Q: What does DFT-PBEsol give for the (100) surface of CuGe2P3 (space group Imm2) (7.6 Å film)?
A: The work function is 5.08 eV.

Q: What does r2SCAN+rVV10 give for the (100) surface of ScNbSi (space group P4/nmm) (3.8 Å film)?
A: The density of states within about 0.2 eV of the Fermi level is 1.037 states/eV per atom.

Task: estimate the optPBE-vdW result for triclinic iridium bismuth oxide (IrBiO4) (space group P-1, #2).
Answer: density of states within about 0.4 eV of the Fermi level 0.565 states/eV per atom

Q: What does rMS-RPBEl give for the (001) surface plane of tetragonal Hf2CN (space group I41/amd, #141) (9.1 Å thick)?
A: The density of states within about 0.2 eV of the Fermi level is 0.160 states/eV per atom.

Task: estimate the DFT-r2SCAN result for a neutral Sr vacancy (site 2 of 4) in Sr6IrRh (space group Amm2) (24-atom cell).
Answer: mean outward shift of the defect site's first shell of neighbours 0.234 Å and largest shift of a host atom 0.257 Å

Q: What does DFT-r2SCAN give for neutral antisite strontium on the lanthanum sublattice (site 2 of 4) in rhombohedral strontium lanthanum oxide (Sr3La4O9) (space group R3, #146) (supercell size: 32 atoms)?
A: The mean outward shift of the defect site's first shell of neighbours is 0.065 Å and the largest shift of a host atom is 0.144 Å.

Task: estimate the HISS result for a magnesium substitutional on cadmium (next to 3 S and 1 Se) in rhombohedral Cd2Zn3SSe4 (space group R3m, #160) (sublattice concentration 1/8).
Answer: calculated widest gap near the Fermi level 2.344 eV and calculated gap between filled and empty levels 2.344 eV

Task: estimate the DFT-PBEsol result for the (0001) surface plane of hexagonal intermetallic RhAl3 (space group P63/mmc, #194) (7.7 Å thick).
Answer: surface energy 1.59 J/m²

Q: What does DFT (LDA) give for the (100) surface plane of orthorhombic intermetallic Ni3Al2 (space group Fdd2, #43) (8.4 Å thick)?
A: The work function is 5.00 eV.

Q: What does DFT-r2SCAN give for InGa3PAs3 (space group P3m1)?
A: The calculated widest gap near the Fermi level is 0.463 eV and the calculated gap between filled and empty levels is 0.463 eV.

Q: What does DFT-r2SCAN give for trigonal cadmium zinc selenide (Cd5ZnSe6) (space group P31m, #157)?
A: The volume is 27.8 Å³ per atom.

Q: What does rMGGAC give for the (110) surface plane of half-Heusler MgPdSb (15.5 Å thick) (remark: doubtful)?
A: The density of states within about 0.2 eV of the Fermi level is 0.408 states/eV per atom.

Task: estimate the r2SCAN+rVV10 result for a palladium substitutional on antimony (5-fold site) in stibnite Sb2S3 (space group Pnma, #62) (sublattice concentration 1/16).
Answer: lattice constant a 11.48 Å, lattice constant b 3.809 Å, lattice constant c 11.21 Å, mean distance from the doped site to its 5 nearest neighbours 2.425 Å and change in volume per atom -0.710 %

Q: What does WC give for a neutral Pd vacancy (site 2 of 3) in Pd5Au2Ag (space group Pbam) (32-atom cell, from the pure elements) (remark: doubtful: it includes the strain energy of another functional's geometry)?
A: The formation energy is 1.52 eV.

Q: What does DFT-r2SCAN give for a bismuth substitutional on silicon in gittinsite (CaZrSi2O7) (sublattice concentration 1/6)?
A: The calculated widest gap near the Fermi level is 3.117 eV and the calculated gap between filled and empty levels is 0.712 eV.

Task: estimate the vdW-DF3-opt1 result for the (100) surface of perovskite SrHfS3 (space group Pnma) (14.1 Å film).
Answer: ionization potential 6.22 eV

Task: estimate the SevenNet-0+D3(BJ) (machine-learned potential) result for benitoite-type BaSi4O9.
Answer: formation energy -2.95 eV per atom

Task: estimate the DFT-r2SCAN result for Zn substituting for Pd (site 2 of 3) in Ba2Pd4InSn3 (space group C222) (1 in 12).
Answer: substitution energy 0.69 eV

Q: What does WC give for the (010) surface plane of orthorhombic intermetallic Mg2Ir2Al (space group Immm, #71) (11.1 Å thick)?
A: The work function is 3.96 eV.

Task: estimate the SOGGA11 result for a bismuth substitutional on copper in monoclinic copper manganese bromide (CuMnBr6) (space group C2/m, #12) (sublattice concentration 1/4).
Answer: net spin moment of the cell 13.58 μB and largest spin moment on one atom 2.951 μB

Q: What does DFT-HSE06 give for a silver substitutional on indium in orthorhombic perovskite YInO3 (sublattice concentration 1/8)?
A: The lattice constant a is 5.722 Å, the lattice constant b is 8.339 Å, the lattice constant c is 5.437 Å, the mean distance from the doped site to its 6 nearest neighbours is 2.199 Å and the change in volume per atom is 0.673 %.

Task: estimate the DFT-PBEsol result for neutral antisite potassium on the rubidium sublattice in tetragonal intermetallic RbKMg2Bi2 (space group P4mm, #99) (supercell size: 24 atoms).
Answer: calculated widest gap near the Fermi level 0.395 eV and calculated gap between filled and empty levels 0.395 eV

Task: estimate the PET-OMat-S (machine-learned potential) result for trigonal intermetallic La6RhCo2 (space group P-31m, #162).
Answer: shear modulus (Hill average) 9.51 GPa, Young's modulus (Hill average) 24.96 GPa, elastic constant C11 50.09 GPa, elastic constant C12 21.45 GPa, elastic constant C13 10.79 GPa and elastic constant C33 27.14 GPa

Task: estimate the DFT-HSE06 result for Br substituting for O in rutile TiO2 (space group P42/mnm) (3.12% Br).
Answer: calculated widest gap near the Fermi level 3.099 eV, calculated gap between filled and empty levels 0.000 eV, net spin moment of the cell 1 μB and largest spin moment on one atom 0.093 μB
In experiments on undoped TiO2 (rutile, P42/mnm), the band gap is 3.0 eV (bulk).